Simulation summary

amorphous Ga-Zn-O with Ga:Zn = 1:2, hydroxyl's H at an O vacancy holding two H (charge +2); HSE06 on r²SCAN geometries (remark: such values missed their lab check, which had only other elements; a learned potential made the glass; some sites include a lasting rearrangement of the glass); mean abs(C_Q) for ²H over 7 sites: 0.230 MHz; minimum magnitude of the ²H quadrupolar coupling constant C_Q over 7 sites: 0.152 MHz; upper end of the range of ²H C_Q magnitudes at 7 sites: 0.290 MHz; SD (1σ) of abs(C_Q) for ²H over 7 sites: 0.059 MHz
amorphous In-Ga oxide (In:Ga = 1:1), hydroxyl's H at interstitial H (charge -1; with two electrons trapped on metals); HSE06 on r²SCAN geometries (remark: such values missed their lab check, which had only other elements; a learned potential made the glass; some sites may ionize in a larger cell; some sites aren't minima in HSE06; most sites include a lasting rearrangement of the glass; most sites are probably less stable than at charge +1); mean abs(C_Q) for ²H over 32 sites: 0.229 MHz; minimum magnitude of the ²H quadrupolar coupling constant C_Q over 32 sites: 0.146 MHz; upper end of the range of ²H C_Q magnitudes at 32 sites: 0.293 MHz; SD (1σ) of abs(C_Q) for ²H over 32 sites: 0.045 MHz; size of the quadrupole coupling C_Q of ²H, mean over the 3 sites where its O is bonded to 2 Ga: 0.190 MHz; magnitude of the ²H NQCC C_Q, 9-site average for O–H groups bound through O to 2 In and 1 Ga: 0.242 MHz
amorphous In-Zn-O with In:Zn = 2:1, hydroxyl's H at two interstitial H from a split H2 (charge 0); DFT-r2SCAN (remark: such values missed their lab check, which had only other elements; a learned potential made the glass); mean abs(C_Q) for ²H over 4 sites: 0.215 MHz; minimum magnitude of the ²H quadrupolar coupling constant C_Q over 4 sites: 0.173 MHz; upper end of the range of ²H C_Q magnitudes at 4 sites: 0.270 MHz; SD (1σ) of abs(C_Q) for ²H over 4 sites: 0.041 MHz
amorphous In-Ga-Zn-O (In:Ga:Zn = 2:1:3), H on metal at an O vacancy holding two H (charge +2); DFT-r2SCAN (remark: such values missed their lab check, which had only other elements; a learned potential made the glass; some sites include a lasting rearrangement of the glass); mean abs(C_Q) for ²H over 7 sites: 0.053 MHz; minimum magnitude of the ²H quadrupolar coupling constant C_Q over 7 sites: 0.028 MHz; upper end of the range of ²H C_Q magnitudes at 7 sites: 0.065 MHz; SD (1σ) of abs(C_Q) for ²H over 7 sites: 0.012 MHz
amorphous Ga-Zn oxide (Ga:Zn = 2:1), H on metal at an O vacancy holding two H (charge 0); DFT-r2SCAN (remark: such values missed their lab check, which had only other elements; a learned potential made the glass); mean abs(C_Q) for ²H over 16 sites: 0.078 MHz; minimum magnitude of the ²H quadrupolar coupling constant C_Q over 16 sites: 0.053 MHz; upper end of the range of ²H C_Q magnitudes at 16 sites: 0.096 MHz; SD (1σ) of abs(C_Q) for ²H over 16 sites: 0.012 MHz; mean ²H abs(C_Q), 5 sites bonded to 1 Ga: 0.077 MHz; mean ²H abs(C_Q), 3 sites bonded to 2 Ga: 0.094 MHz
amorphous In-Ga-Zn-O (In:Ga:Zn = 10:1:1), H on metal at an O vacancy holding two H (charge 0); DFT-r2SCAN (remark: such values missed their lab check, which had only other elements; a learned potential made the glass; some sites include a lasting rearrangement of the glass); mean abs(C_Q) for ²H over 14 sites: 0.056 MHz; minimum magnitude of the ²H quadrupolar coupling constant C_Q over 14 sites: 0.027 MHz; upper end of the range of ²H C_Q magnitudes at 14 sites: 0.084 MHz; SD (1σ) of abs(C_Q) for ²H over 14 sites: 0.017 MHz
amorphous In-Ga-Zn oxide (In:Ga:Zn = 1:1:2), H on metal at an O vacancy holding two H (charge 0); DFT-r2SCAN (remark: such values missed their lab check, which had only other elements; a learned potential made the glass; some sites include a lasting rearrangement of the glass); mean abs(C_Q) for ²H over 16 sites: 0.065 MHz; minimum magnitude of the ²H quadrupolar coupling constant C_Q over 16 sites: 0.051 MHz; upper end of the range of ²H C_Q magnitudes at 16 sites: 0.087 MHz; SD (1σ) of abs(C_Q) for ²H over 16 sites: 0.010 MHz
amorphous Ga-Zn-O with Ga:Zn = 1:1, H on metal at an O vacancy holding one H (charge -1; with two electrons trapped on metals); LAK on r²SCAN geometries (remark: such values missed their lab check, which had only other elements; a learned potential made the glass; some sites may ionize in a larger cell; some sites aren't minima in HSE06; some sites include a lasting rearrangement of the glass); size of the quadrupole coupling C_Q of ²H, mean over the 11 sites where it's bonded to 1 Ga and 1 Zn: 0.069 MHz; mean ²H abs(C_Q), 8 sites bonded to 2 Zn: 0.072 MHz